| formula | functional | remark | result |
|---|---|---|---|
| amorphous SiAsSe (atomic ratio Si:As:Se = 31:12:57) | r²SCAN with HSE06's shift | a learned potential made the glass; this method failed a lab check: Tauc gap, between like materials | calculated Tauc-plot optical bandgap 2.20 eV |
| amorphous Si63B37 oxynitride with 48% N | r²SCAN | a learned potential made the glass | static dielectric constant ε_0 5.35 |
| amorphous TaMoNi (atomic ratio Ta:Mo:Ni = 52:38:10) | r²SCAN | a learned potential made the glass | volumetric mass density 13.49 g/cm³; mean number of nearest neighbours 12.7; avg. bond length 2.911 Å; ΔE_f 0.135 eV per atom |
| amorphous Si–Al–B–O (22.4 at.% Si, 8.2 at.% Al, 5 at.% B and 64.5 at.% O) | r²SCAN | a learned potential made the glass | static dielectric constant ε_0 4.35 |
| amorphous Zr41La29Si20Al10 oxide | r²SCAN+rVV10 | a learned potential made the glass | volumetric mass density 4.976 g/cm³; modulus of elasticity 101 GPa; average cation coordination number 5.92; avg. bond length 2.175 Å; ΔE_f -3.54 eV per atom |
| amorphous Zn–In–Sn–O (17.5 at.% Zn, 14.6 at.% In, 9.6 at.% Sn and 58.4 at.% O) | r²SCAN+rVV10 | a learned potential made the glass | volumetric mass density 6.390 g/cm³; modulus of elasticity 107 GPa; average cation coordination number 5.14; avg. bond length 2.080 Å; ΔE_f -1.69 eV per atom |
| amorphous Si–Y–Sc–O (22.1 at.% Si, 7.8 at.% Y, 5.7 at.% Sc and 64.4 at.% O) | HSE06 | a learned potential made the glass | calculated energy gap including band tails 5.50 eV |
| amorphous GeSbTeSe (atomic ratio Ge:Sb:Te:Se = 22:7:28:43) | r²SCAN with HSE06's shift | a learned potential made the glass | index of refraction (n) for 1550 nm light 3.180 |
| amorphous Zn–Sn–Zr–O (18.6 at.% Zn, 13 at.% Sn, 7.9 at.% Zr and 60.5 at.% O) | r²SCAN | a learned potential made the glass | static dielectric constant ε_0 16.1 |
| amorphous C50Si36H14 at 2.341 g/cm³ | r²SCAN+rVV10 | a learned potential made the glass | modulus of elasticity 198 GPa; avg. bond length 1.871 Å; ΔE_f 0.227 eV per atom; hydrostatic pressure -4.9 GPa |
| amorphous SiAsTe (atomic ratio Si:As:Te = 8:45:47) | HSE06 | a learned potential made the glass | calculated band gap E_g excluding band-tail states 1.43 eV |
| amorphous La–Zr–Ta–O (19.1 at.% La, 14.4 at.% Zr, 2.5 at.% Ta and 63.9 at.% O) | r²SCAN with HSE06's shift | a learned potential made the glass | calculated Tauc-plot optical bandgap 5.12 eV; index of refraction (n) for 633 nm light 2.102 |
| amorphous Ga–La–Te–O (8.3 at.% Ga, 7.9 at.% La, 19.8 at.% Te and 64 at.% O) | r²SCAN | a learned potential made the glass | static dielectric constant ε_0 16.9 |
| amorphous Al70Y23Sc7 oxynitride with 45% N | r²SCAN with HSE06's shift | a learned potential made the glass | calculated Tauc-plot optical bandgap 4.18 eV; index of refraction (n) for 633 nm light 2.010 |
| amorphous Si–Mg–O–N (33.7 at.% Si, 6.9 at.% Mg, 29.7 at.% O and 29.7 at.% N) | r²SCAN | a learned potential made the glass | static dielectric constant ε_0 7.05 |
| amorphous Ti76Nb15Ta9 oxide | r²SCAN | a learned potential made the glass | static dielectric constant ε_0 30.4 |
| amorphous Ta–La–O (19.1 at.% Ta, 13.3 at.% La and 67.6 at.% O) | r²SCAN | a learned potential made the glass | static dielectric constant ε_0 19.9 |
| amorphous C40H40Si20 at 2.053 g/cm³ | r²SCAN+rVV10 | a learned potential made the glass | modulus of elasticity 124 GPa; avg. bond length 1.818 Å; ΔE_f 0.0417 eV per atom; hydrostatic pressure 2.4 GPa |
| amorphous Si–Al–O–N (38.5 at.% Si, 3.3 at.% Al, 10.5 at.% O and 47.7 at.% N) | r²SCAN with HSE06's shift | a learned potential made the glass | calculated Tauc-plot optical bandgap 4.69 eV; index of refraction (n) for 633 nm light 1.957 |
| amorphous Sn–In–O (24.6 at.% Sn, 10.5 at.% In and 64.9 at.% O) | r²SCAN | a learned potential made the glass | static dielectric constant ε_0 14.7 |
| amorphous Ta73Zr27 oxide | r²SCAN+rVV10 | a learned potential made the glass | volumetric mass density 7.208 g/cm³; modulus of elasticity 100 GPa; average cation coordination number 5.87; avg. bond length 2.011 Å; ΔE_f -3.18 eV per atom |
| amorphous Ta78Ga13La9 oxide | r²SCAN with HSE06's shift | a learned potential made the glass | calculated Tauc-plot optical bandgap 4.81 eV; index of refraction (n) for 633 nm light 2.065 |
| amorphous Ge41As28Te31 | r²SCAN with HSE06's shift | a learned potential made the glass | index of refraction (n) for 1550 nm light 4.686 |
| amorphous Si–Ge–P–O (21.9 at.% Si, 7.2 at.% Ge, 3.6 at.% P and 67.3 at.% O) | r²SCAN+rVV10 | a learned potential made the glass | volumetric mass density 2.604 g/cm³; modulus of elasticity 53.2 GPa; average cation coordination number 4.02; avg. bond length 1.641 Å; ΔE_f -2.60 eV per atom |